DFT results

optB88-vdW run on Cs2TiBrI2Cl3 (Cm) finished: V/N = 35.4 Å3/atom
PBEsol run on Ca3Hg2 (P4/mbm), (100) facet, 16.7 Å thick film finished: E_surf = 0.74 J m-2
PBEsol run on Ir2AlSi2 (P-3m1) finished: density of states N(E) averaged over approximately E_F ± 0.4 eV = 0.224 states/eV per atom
r²SCAN run on In4NAs2Sb (Pmm2), C substituting for As (site 1 of 2), 12.5% C finished: unit-cell parameter a = 4.171 Å, b-axis length = 4.074 Å, c-axis lattice parameter = 11.87 Å, mean dopant–neighbour distance over the 4 closest atoms = 2.205 Å, relative change in volume per atom = -3.471 %